{"compound": "K4AuBr2Cl", "space_group": "P2/m", "method": "r²SCAN+rVV10", "potassium 3p occupation number per atom": 6.0, "band center ε_3p − E_VBM of occupied K states [eV]": -12.41, "gold 5d occupation number per atom": 9.9, "band center ε_5d − E_VBM of occupied Au states [eV]": -1.14, "bromine 4p occupation number per atom": 5.8, "band center ε_4p − E_VBM of occupied Br states [eV]": -1.51}
{"compound": "NbAs", "space_group": "P-6m2", "method": "DFT (r2SCAN)", "niobium 4d occupation number per atom": 4.3, "centre of gravity of the occupied Nb 4d states with respect to the Fermi energy [eV]": -2.47, "arsenic 4s occupation number per atom": 1.5, "centre of gravity of the occupied As 4s states with respect to the Fermi energy [eV]": -11.48, "arsenic 4p occupation number per atom": 3.5, "centre of gravity of the occupied As 4p states with respect to the Fermi energy [eV]": -3.64}
{"compound": "rhombohedral TlYSe2 (thallium yttrium selenide)", "space_group": "R-3m, #166", "method": "r²SCAN+rVV10", "thallium 6s occupation number per atom": 1.9, "band center ε_6s − E_VBM of occupied Tl states [eV]": -4.98, "thallium 6p occupation number per atom": 0.9, "yttrium 4d occupation number per atom": 1.8, "selenium 4p occupation number per atom": 4.7, "band center ε_4p − E_VBM of occupied Se states [eV]": -2.69}
{"compound": "tetragonal intermetallic Hf5Fe4Ru", "space_group": "P4/mmm, #123", "method": "DFT (r2SCAN)", "hafnium 5d occupation number per atom": 3.1, "centre of gravity of the occupied Hf 5d states with respect to the Fermi energy [eV]": -2.39, "iron 3d occupation number per atom": 6.9, "centre of gravity of the occupied Fe 3d states with respect to the Fermi energy [eV]": -1.53, "ruthenium 4d occupation number per atom": 7.4, "centre of gravity of the occupied Ru 4d states with respect to the Fermi energy [eV]": -2.69}
{"compound": "LaCrC", "space_group": "P4/nmm", "method": "r²SCAN+rVV10", "carbon 2p occupation number per atom": 3.2, "centre of gravity of the occupied C 2p states with respect to the Fermi energy [eV]": -3.52}
{"compound": "tetragonal La2RuRh3Sb4 (lanthanum ruthenium rhodium antimonide)", "space_group": "P-4m2, #115", "method": "DFT (r2SCAN)", "rhodium 4d occupation number per atom": 8.5, "centre of gravity of the occupied Rh 4d states with respect to the Fermi energy [eV]": -2.82, "antimony 5s occupation number per atom": 1.5, "centre of gravity of the occupied Sb 5s states with respect to the Fermi energy [eV]": -10.26, "antimony 5p occupation number per atom": 3.3, "centre of gravity of the occupied Sb 5p states with respect to the Fermi energy [eV]": -3.93}
{"compound": "monoclinic NiSiAsP2", "space_group": "Cm, #8", "method": "DFT (r2SCAN)", "nickel 3d occupation number per atom": 8.8, "centre of gravity of the occupied Ni 3d states with respect to the Fermi energy [eV]": -3.23, "silicon 3p occupation number per atom": 2.6, "centre of gravity of the occupied Si 3p states with respect to the Fermi energy [eV]": -5.27, "arsenic 4s occupation number per atom": 1.7, "centre of gravity of the occupied As 4s states with respect to the Fermi energy [eV]": -11.54}
{"compound": "orthorhombic Ba4Te3Se", "space_group": "Pmmm, #47", "method": "r²SCAN+rVV10", "selenium 4p occupation number per atom": 5.5, "band center ε_4p − E_VBM of occupied Se states [eV]": -1.11}